H/Si(111) at a coverage of one H on every top-layer Si atom, etch step (*Si)SiH2F + HF(g) + H2O(g) → *SiH + H2O(g) + SiH2F2(g) (HF breaking the last Si-Si back bond, with H2O as the proton's relay), 1.15 nm² cell by HSE06-D3(BJ)//r2SCAN+rVV10 (remark: not checked against measurements) -> co-adsorption energy of both molecules before reaction (negative if bound) -0.77 eV, reaction energy (from the separated reactants to the separated products) -1.03 eV, reaction energy (from the separated reactants to the adsorbed products, before desorption) -1.49 eV, desorption energy of both gaseous products 0.46 eV
β-Si3N4(0001) with 6.0 NH2 and 6.0 NH per nm², etch step (*N)2ZrF2 + HF(g) + H2O(g) → (*N)ZrF3 + *NH + H2O(g) (HF breaking the Zr-N back bond, with H2O as the proton's relay; once the site has reacted with 1 HF; Zr in place of the reacting Si atom; the site also has a dative bond to *NH; the site also has a dative bond to *NH2), 1.50 nm² cell by HSE06-D3(BJ)//r2SCAN+rVV10 (remark: not checked against measurements) -> co-adsorption energy of both molecules before reaction (negative if bound) -1.16 eV
SiO2(0001) (α-quartz) with a surface hydroxyl density of 9.7 nm⁻² in the form of geminal silanols, etch step (*O)2Si(OH)2 + HF(g) + NH3(g) → (*O)SiF(OH)2 + *OH + NH3(g) (HF breaking the Si-O back bond, with NH3 as the proton's relay), 1.44 nm² cell by RPBE//r2SCAN+rVV10 (remark: not checked against measurements) -> co-adsorption energy of both molecules before reaction (negative if bound) -0.76 eV, reaction energy (from the separated reactants to the separated products) 0.86 eV, reaction energy (from the separated reactants to the separated products, at the best site found) 0.05 eV, reaction energy (from the separated reactants to the adsorbed products, before desorption) 0.78 eV